SnMgN₂ (#166) by r²SCANh => heat of formation -0.43 eV/atom
Os₂TbSi₂ (#139) by DFT-PBE => heat of formation -0.71 eV/atom
RhLiTe₂ (#164) by r²SCAN+rVV10 => heat of formation -0.69 eV/atom
Pb4SnSe5 (R-3m) by r²SCAN+rVV10 => heat of formation -0.62 eV/atom
Fe₃O₂Br₅ (#12) by r²SCAN+U+rVV10 => heat of formation -0.84 eV/atom
InPt₄Gd (#20) by DFT-r2SCAN => heat of formation -0.88 eV/atom
PtNa₂H₂ (#139), spin-restricted by DFT-HSE06 => heat of formation -0.36 eV/atom
GdCa₃Si₈ (#115) by DFT-r2SCAN => heat of formation -0.46 eV/atom